Calculated properties

Crystal; System; Method; Result
rock-salt magnesium monoxide; Os substitutional on Mg, charge +2, spin 1, about D4h symmetry, nucleus: Mg with 6 O at 2.04 to 2.17 Å, 3.04 Å from the atom with the most spin, mean of 8 alike; PBEsol on HSE06 geometries; "magnesium-25 quadrupole coupling constant eQV_zz/h -2.43 MHz; atomic spin population (Voronoi partitioning) 0.005 electrons"
reaction ReF6(g) + Si2Cl6(g) → Re(SiCl3)F5(g) + SiCl3F(g); -; ωB97X-D3(BJ); "length of the first reactant's rhenium–fluorine bond undergoing reaction 1.82 Å; Mayer bond index for the Re-F bond that reacts in the first reactant 1.07; q(Re) (Hirshfeld, reactant 1) 0.92 e; length of the reacting Si–Si bond in the second reactant 2.31 Å; Si-Si Mayer bond order (reacting bond, second reactant) 0.90; Si Hirshfeld charge (reaction site, second reactant) 0.24 e"